Computed values

Task: estimate the rev-vdW-DF2 result for the band of the antisymmetric Ge-H stretch of GeH3 bonded to Ge (2 modes per cell) at the reacting site after the step GeH4(g) → GeH3* + H* (at the two atoms of one dimer (bare Ge and bare Ge)) on otherwise H-covered Si(001)-2×1 (2.4 nm² cell) (remark: not checked against measurements; the product may have lower forms).
Answer: IR intensity per cell with the field normal to the surface 20 km/mol

Q: What does rev-vdW-DF2 give for the band of the antisymmetric Si-H stretch of SiH2 bonded to I and O (one mode per cell) at the reacting site after the step O-H* + SiH2I2 → O-SiH2I* + HI on low-cristobalite SiO₂(101) (single-silanol coverage: 4.9 nm⁻²) (A_cell = 1.6 nm²) (remark: not checked against measurements; the product may have lower forms)?
A: The IR intensity per cell with the field normal to the surface is 10 km/mol.